Relaxed structures from a DFT study of these cases, among others:
- the reaction HF(g) → HF(surface, split or whole) on β-Si3N4(0001) with 6.0 F and 6.0 NH per nm², after adsorbing 0.7 HF per nm²
- the removal of one surface atom as SiF4(g) on β-Si3N4(0001) with 6.0 F and 6.0 NH per nm², after adsorbing 0.7 HF per nm²
- the removal of one surface atom as NH3(g) on β-Si3N4(0001) with 6.0 F and 6.0 NH per nm², after adsorbing 0.7 HF per nm²
- the reaction HF(g) → HF(surface, split or whole) on β-Si3N4(0001) with 6.0 F and 6.0 NH per nm², after adsorbing 1.3 HF per nm²
- the removal of one surface atom as SiF4(g) on β-Si3N4(0001) with 6.0 F and 6.0 NH per nm², after adsorbing 1.3 HF per nm²
- the removal of one surface atom as NH3(g) on β-Si3N4(0001) with 6.0 F and 6.0 NH per nm², after adsorbing 1.3 HF per nm²
- the reaction HF(g) → HF(surface, split or whole) on β-Si3N4(0001) with 6.0 F and 6.0 NH per nm², after adsorbing 2.7 HF per nm²
- the removal of one surface atom as SiF4(g) on β-Si3N4(0001) with 6.0 F and 6.0 NH per nm², after adsorbing 2.7 HF per nm²

They can include metastable forms and reference structures, such as a clean host or a free molecule. Learned potentials proposed many of the starting structures, and made any amorphous part.

The surface at one coverage (F15H33N60Si45), relaxed in r2SCAN+rVV10 with the first 60 atoms held:
153
Lattice="13.1581 0 0 -6.5791 11.3953 0 0 0 28" pbc="T T F"
H 10.907 0.976 2
H 6.859 1.361 2
H 1.971 1.461 2
H 4.328 4.775 2
H 0.28 5.159 2
H 8.55 5.26 2
H -2.251 8.573 2
H 6.859 8.958 2
H 1.971 9.058 2
H 4.546 1.866 2.36
H -0.657 2.727 2.36
H 9.269 3.005 2.359
H -2.033 5.664 2.36
H 5.922 6.525 2.36
H 2.689 6.803 2.359
H 4.546 9.463 2.36
H -0.657 10.323 2.36
H -3.89 10.602 2.359
N 8.772 0 3.197
Si 10.487 0.212 3.197
Si 7.731 1.379 3.197
Si 1.52 2.207 3.197
N -0.203 2.392 3.197
N 4.609 2.426 3.197
N 8.752 2.779 3.197
N 2.193 3.798 3.197
Si 3.908 4.011 3.197
Si 1.152 5.177 3.197
Si 8.099 6.006 3.197
N -1.97 6.225 3.197
N 6.376 6.191 3.197
N 2.173 6.577 3.197
N -4.386 7.597 3.197
Si -2.672 7.809 3.197
Si 7.731 8.975 3.197
Si 1.52 9.804 3.197
N -0.203 9.989 3.197
N 4.609 10.023 3.197
N -4.406 10.375 3.197
N 4.386 0 4.649
N 10.985 1.02 4.649
N 1.97 1.372 4.649
N 6.783 1.406 4.649
Si 5.059 1.591 4.649
Si -1.152 2.42 4.649
Si 9.251 3.586 4.649
N -2.193 3.799 4.649
N 4.406 4.818 4.649
N 0.203 5.205 4.649
N 8.549 5.171 4.649
Si -1.52 5.389 4.649
Si 5.427 6.218 4.649
Si 2.672 7.384 4.649
N 4.386 7.597 4.649
N -2.173 8.617 4.649
N 1.97 8.969 4.649
N 6.782 9.003 4.649
Si 5.059 9.188 4.649
Si -1.152 10.017 4.649
Si -3.908 11.183 4.649
Si 10.486 0.197 6.102
Si 7.742 1.379 6.091
Si 1.503 2.208 6.108
N -0.23 2.356 6.107
N 4.601 2.417 6.091
N 8.772 2.779 6.083
Si 3.901 3.997 6.102
Si 1.159 5.198 6.101
Si 8.079 6.009 6.089
N -1.991 6.202 6.096
N 6.349 6.169 6.111
N 2.199 6.596 6.097
N 8.769 7.593 6.109
Si -2.669 7.794 6.095
Si 7.744 8.985 6.093
Si 1.496 9.8 6.105
N -0.223 9.961 6.097
N 4.635 10.013 6.109
N -4.418 10.402 6.105
N 2.182 3.801 6.155
N 2.193 11.382 6.151
N 6.748 1.391 7.452
Si 5.066 1.568 7.543
Si 9.252 3.614 7.506
N 0.157 5.212 7.462
N 8.538 5.17 7.535
Si 2.697 7.428 7.53
N 6.818 8.964 7.545
N 10.903 1.025 7.567
N 1.99 1.413 7.576
Si -1.184 2.406 7.563
N 4.351 4.802 7.578
Si -1.523 5.386 7.565
Si 5.41 6.187 7.582
N -2.185 8.592 7.55
N 1.98 8.996 7.572
Si 5.111 9.184 7.568
Si -1.171 10.003 7.564
Si -3.918 11.194 7.58
N -2.211 11.383 7.617
N 10.941 3.791 7.658
N 4.4 7.597 7.665
H 7.218 1.104 8.303
H 0.652 4.998 8.32
F 8.737 2.79 8.772
F 2.206 6.564 8.765
N -0.157 2.432 8.916
N -0.157 10.025 8.931
N 4.657 10.088 8.942
Si 10.489 0.204 9.027
Si 1.504 2.186 9.034
N 4.644 2.429 8.956
Si 3.947 3.958 9.027
Si 8.12 6.001 8.986
N -1.975 6.247 8.973
N 6.435 6.158 8.951
Si -2.67 7.798 9.004
Si 7.758 8.937 8.995
N -4.424 10.314 8.955
Si 1.501 9.758 9.056
N 8.788 7.566 9.152
N 2.287 3.698 9.497
N 2.28 11.265 9.541
H 4.422 1.759 9.699
H -0.636 10.415 9.743
H -0.621 2.712 9.771
H -2.118 5.665 9.79
H 5.98 6.462 9.803
H 4.573 9.52 9.779
H -3.877 10.556 9.781
F 11.002 1.124 10.23
F 8.594 5.105 10.22
F 1.897 8.751 10.222
F 1.804 1.282 10.31
F 4.459 4.821 10.278
F -2.204 8.617 10.276
F 6.785 8.9 10.257
F 4.442 0.158 10.647
H 8.124 2.637 10.689
Si 1.896 4.252 11.056
Si 8.487 0.356 11.151
F 2.025 5.789 11.298
F 0.392 3.873 11.372
H 4.759 0.746 11.505
N 8.206 1.998 11.468
F 0.585 10.948 11.533
H 8.795 2.417 12.174
F 2.754 3.55 12.187
F 2.967 11.239 12.212
H 6.13 1.885 12.252
N 5.188 1.563 12.486
H 4.574 2.362 12.605
H 5.237 1.063 13.365

The surface at one coverage (F17H35N60Si45), relaxed in r2SCAN+rVV10 with the first 60 atoms held:
157
Lattice="13.1581 0 0 -6.5791 11.3953 0 0 0 28" pbc="T T F"
H 10.907 0.976 2
H 6.859 1.361 2
H 1.971 1.461 2
H 4.328 4.775 2
H 0.28 5.159 2
H 8.55 5.26 2
H -2.251 8.573 2
H 6.859 8.958 2
H 1.971 9.058 2
H 4.546 1.866 2.36
H -0.657 2.727 2.36
H 9.269 3.005 2.359
H -2.033 5.664 2.36
H 5.922 6.525 2.36
H 2.689 6.803 2.359
H 4.546 9.463 2.36
H -0.657 10.323 2.36
H -3.89 10.602 2.359
N 8.772 0 3.197
Si 10.487 0.212 3.197
Si 7.731 1.379 3.197
Si 1.52 2.207 3.197
N -0.203 2.392 3.197
N 4.609 2.426 3.197
N 8.752 2.779 3.197
N 2.193 3.798 3.197
Si 3.908 4.011 3.197
Si 1.152 5.177 3.197
Si 8.099 6.006 3.197
N -1.97 6.225 3.197
N 6.376 6.191 3.197
N 2.173 6.577 3.197
N -4.386 7.597 3.197
Si -2.672 7.809 3.197
Si 7.731 8.975 3.197
Si 1.52 9.804 3.197
N -0.203 9.989 3.197
N 4.609 10.023 3.197
N -4.406 10.375 3.197
N 4.386 0 4.649
N 10.985 1.02 4.649
N 1.97 1.372 4.649
N 6.783 1.406 4.649
Si 5.059 1.591 4.649
Si -1.152 2.42 4.649
Si 9.251 3.586 4.649
N -2.193 3.799 4.649
N 4.406 4.818 4.649
N 0.203 5.205 4.649
N 8.549 5.171 4.649
Si -1.52 5.389 4.649
Si 5.427 6.218 4.649
Si 2.672 7.384 4.649
N 4.386 7.597 4.649
N -2.173 8.617 4.649
N 1.97 8.969 4.649
N 6.782 9.003 4.649
Si 5.059 9.188 4.649
Si -1.152 10.017 4.649
Si -3.908 11.183 4.649
Si 10.481 0.196 6.104
Si 7.741 1.386 6.099
Si 1.498 2.209 6.098
N -0.231 2.35 6.112
N 4.601 2.414 6.092
N 8.773 2.791 6.093
N 2.186 3.793 6.148
Si 3.905 3.997 6.105
Si 1.165 5.189 6.091
Si 8.076 6.004 6.102
N -1.985 6.208 6.097
N 6.348 6.155 6.108
N 2.193 6.59 6.091
Si -2.676 7.796 6.101
Si 7.739 8.986 6.095
Si 1.495 9.799 6.108
N -0.23 9.943 6.101
N 4.603 10.007 6.102
N -4.393 10.388 6.087
N 8.764 7.591 6.155
N 2.186 11.385 6.153
N 0.163 5.189 7.443
N 6.752 1.399 7.462
Si 9.267 3.612 7.527
Si 2.677 7.411 7.532
N 6.749 8.988 7.459
Si -3.88 11.219 7.506
N 10.915 1.002 7.579
N 1.994 1.396 7.553
Si 5.074 1.584 7.552
Si -1.17 2.385 7.584
N 4.34 4.811 7.578
N 8.568 5.192 7.563
Si -1.509 5.379 7.555
Si 5.4 6.195 7.573
N -2.238 8.61 7.573
N 1.968 8.982 7.57
Si 5.074 9.183 7.566
Si -1.165 9.997 7.574
N -2.196 11.383 7.626
N 10.96 3.782 7.673
N 4.371 7.591 7.675
H 7.232 1.191 8.332
H 0.641 4.964 8.304
H 7.235 8.729 8.311
F 8.764 2.771 8.778
F 2.176 6.534 8.763
F -4.389 10.367 8.755
N -0.118 2.383 8.935
N 4.619 2.439 8.941
N 6.439 6.201 8.922
N -0.149 10.038 8.934
Si 10.484 0.184 9.048
Si 1.556 2.165 9.029
Si 3.955 3.97 9.044
Si 8.102 5.963 9.034
N -1.94 6.265 8.95
Si -2.657 7.789 9.029
N 4.672 10.062 8.982
Si 1.505 9.74 9.062
N 2.284 3.7 9.49
N -4.304 7.478 9.518
N 2.297 11.212 9.574
H 4.41 9.448 9.748
H -0.573 10.61 9.674
H 4.606 1.812 9.761
H -0.608 2.601 9.795
H -2.026 5.69 9.781
H 5.978 6.466 9.784
F 1.921 1.165 10.217
F 10.993 1.169 10.2
F 8.468 4.969 10.231
F 1.894 8.675 10.183
F 4.528 4.811 10.266
F -2.162 8.685 10.26
F 0.124 5.001 10.486
F 5.139 0.524 10.706
H -4.775 10.302 10.668
Si 1.572 4.466 10.83
H 8.129 2.705 11.109
Si 8.433 7.977 11.108
Si 8.391 0.352 11.164
H 6.681 1.868 11.153
N 7.67 1.847 11.376
F 2.362 5.664 11.443
N -4.817 9.64 11.432
F 7.037 7.304 11.479
H -1.769 11.163 11.648
F 0.759 10.655 11.657
F 1.322 3.417 11.981
F 9.618 0.176 12.148
H -5.536 9.925 12.085
F -3.726 7.343 12.169
H -3.046 10.085 12.279
H -1.459 9.605 12.44
N -2.086 10.402 12.481
H -2.036 10.817 13.403

The surface at one coverage (F17H35N60Si45), relaxed in r2SCAN+rVV10 with the first 60 atoms held:
157
Lattice="13.1581 0 0 -6.5791 11.3953 0 0 0 28" pbc="T T F"
H 10.907 0.976 2
H 6.859 1.361 2
H 1.971 1.461 2
H 4.328 4.775 2
H 0.28 5.159 2
H 8.55 5.26 2
H -2.251 8.573 2
H 6.859 8.958 2
H 1.971 9.058 2
H 4.546 1.866 2.36
H -0.657 2.727 2.36
H 9.269 3.005 2.359
H -2.033 5.664 2.36
H 5.922 6.525 2.36
H 2.689 6.803 2.359
H 4.546 9.463 2.36
H -0.657 10.323 2.36
H -3.89 10.602 2.359
N 8.772 0 3.197
Si 10.487 0.212 3.197
Si 7.731 1.379 3.197
Si 1.52 2.207 3.197
N -0.203 2.392 3.197
N 4.609 2.426 3.197
N 8.752 2.779 3.197
N 2.193 3.798 3.197
Si 3.908 4.011 3.197
Si 1.152 5.177 3.197
Si 8.099 6.006 3.197
N -1.97 6.225 3.197
N 6.376 6.191 3.197
N 2.173 6.577 3.197
N -4.386 7.597 3.197
Si -2.672 7.809 3.197
Si 7.731 8.975 3.197
Si 1.52 9.804 3.197
N -0.203 9.989 3.197
N 4.609 10.023 3.197
N -4.406 10.375 3.197
N 4.386 0 4.649
N 10.985 1.02 4.649
N 1.97 1.372 4.649
N 6.783 1.406 4.649
Si 5.059 1.591 4.649
Si -1.152 2.42 4.649
Si 9.251 3.586 4.649
N -2.193 3.799 4.649
N 4.406 4.818 4.649
N 0.203 5.205 4.649
N 8.549 5.171 4.649
Si -1.52 5.389 4.649
Si 5.427 6.218 4.649
Si 2.672 7.384 4.649
N 4.386 7.597 4.649
N -2.173 8.617 4.649
N 1.97 8.969 4.649
N 6.782 9.003 4.649
Si 5.059 9.188 4.649
Si -1.152 10.017 4.649
Si -3.908 11.183 4.649
Si 10.49 0.206 6.098
Si 7.746 1.372 6.082
N -0.236 2.366 6.105
N 4.589 2.401 6.101
N 8.768 2.775 6.078
Si 3.897 3.986 6.101
Si 1.16 5.19 6.107
Si 8.082 6.015 6.084
N -1.999 6.208 6.088
N 6.364 6.208 6.099
N 2.19 6.602 6.094
N -4.384 7.594 6.118
Si -2.667 7.8 6.092
Si 7.746 8.982 6.087
Si 1.499 9.799 6.1
N -0.22 9.958 6.098
N 4.645 10.027 6.107
N -4.403 10.385 6.097
N 2.201 11.378 6.148
Si 1.495 2.185 6.165
N 2.177 3.784 6.197
N 6.758 1.373 7.434
Si -1.208 2.46 7.539
Si 9.228 3.611 7.503
N 4.365 4.909 7.455
N 0.147 5.248 7.461
N 8.498 5.16 7.537
Si 2.711 7.423 7.522
N -2.177 8.587 7.549
N 6.818 8.961 7.545
N 10.909 1.051 7.559
Si 5.078 1.569 7.571
N 10.908 3.825 7.627
Si -1.534 5.406 7.557
Si 5.418 6.234 7.556
N 1.988 8.995 7.569
Si 5.115 9.215 7.569
Si -1.172 10.006 7.559
Si -3.91 11.162 7.582
N -2.208 11.388 7.621
N 1.884 1.322 7.663
N 4.41 7.64 7.685
H 7.237 1.163 8.3
H 3.822 4.712 8.29
H 0.61 5.001 8.326
F 8.731 2.797 8.778
F 2.244 6.553 8.764
N -0.201 2.619 8.884
H 5.329 3.389 8.855
N -0.151 10.011 8.928
N 4.668 10.13 8.941
N -4.334 10.196 8.921
Si 10.496 0.243 9.016
N 4.872 2.493 8.98
Si 8.089 5.981 8.982
N 6.397 6.129 8.974
N -1.99 6.254 8.973
Si -2.689 7.802 8.998
Si 7.758 8.906 8.985
Si 1.511 9.764 9.034
Si 1.237 1.804 9.219
N 8.769 7.529 9.168
N 2.275 11.289 9.509
H -0.704 2.911 9.714
H -2.124 5.666 9.787
H 5.973 6.581 9.774
H 4.58 9.563 9.777
H -0.609 10.386 9.753
H -3.878 10.506 9.772
F 0.805 0.567 10.129
F 10.964 1.161 10.236
N 2.194 2.81 10.245
F 8.535 5.082 10.239
F 1.906 8.8 10.241
F 3.601 0.799 10.252
F -2.226 8.626 10.276
F 6.773 8.882 10.25
Si 3.918 2.438 10.39
F 4.211 4.114 10.71
F 1.721 5.43 11.049
Si 8.446 0.419 11.072
F 8.369 1.98 11.284
H 7.113 4.156 11.315
Si 1.586 3.894 11.37
F 0.43 11.277 11.442
H 4.257 6.266 11.452
F 0.024 3.679 11.566
F 4.665 2.147 11.828
H 5.333 7.441 11.873
H 5.843 3.414 12.11
N 6.525 4.189 12.149
N 4.968 6.529 12.132
H 5.984 5.116 12.169
F 2.831 11.269 12.19
F 2.237 3.711 12.796
H 7.127 4.089 12.959
H 4.471 6.663 13.006
